DFT results

B3LYP-D4/C-PCM run on the intermediate in the aqueous cleavage of the Ti-N bond of Ti(OOH)(OH)2-NHTi(OH)3 (a cluster model of titanium nitride in peroxide) by HF, 3 further explicit waters, etchant at 1 mol/L, a path on which the metal first binds the new group; at this point: with the bond whole and a new group other than water on the metal finished: ∠(new ligand–central atom–leaving group) = 90 degrees